At the B3PW91 level, Li2AgAsI6 (R-3, no. 148) (P = 2 GPa) shows a computed smallest direct gap of 3.122 eV.
According to HSE12s, As4Se5 (P21/m) has a computed smallest direct gap of 2.283 eV.
At the HSE06 level, hafnium germanate (HfGeO4) (Cmmm, no. 65) ((100)-plane biaxial strain: -3.6%, cell clamped out of plane) shows a computed smallest direct gap of 3.677 eV, a median optical excitation energy of 12.91 eV, a strain energy E_s of 60.46 meV atom⁻¹ and an average in-plane stress (σ_xx + σ_yy)/2 (tensile > 0) of -26.94 GPa.
According to rVV10, C10H4F2O2Te (Pnma, no. 62) has a computed smallest direct gap of 2.372 eV.
At the HSE06 level, MgHg3Se4 (Pc, no. 7) (+2% axial strain in the [001] direction) shows a computed smallest direct gap of 0.559 eV.
According to HSE06+D3, Ge2Sn2S5Se3 (P3m1, no. 156) (P = 2 GPa) has a computed smallest direct gap of 1.399 eV.
According to HSE06+D3, C6H18Cl4P2Si (P21/c, no. 14) has a computed smallest direct gap of 5.618 eV.
At the PBEsol level, yttrium disulfide (YS2) (C2/m, no. 12) (at the lattice parameters of LuS2) shows a computed smallest direct gap of 1.883 eV.